DFT results

* amorphous InGaZnO4 of low density (4.75 g/cm³), Ga atom (bonded to 4 O; 3.16 Å from the defect) at an O vacancy holding one H (charge -1; as H on metal; the missing O was bonded to 2 In, 1 Ga and 1 Zn; nearest metals Zn at 2.1 Å, Ga at 2.2 Å, In at 2.6 Å, Ga at 3.2 Å and In at 3.2 Å): HSE06 on r2SCAN geometries (remark: such values missed their lab check; a learned potential made the glass; it may ionize in a larger cell; metals trap two of the electrons, and in HSE06 such forms are almost never as stable as charge +1; includes a lasting rearrangement of the glass) gallium-71 quadrupolar coupling C_Q -18.5 MHz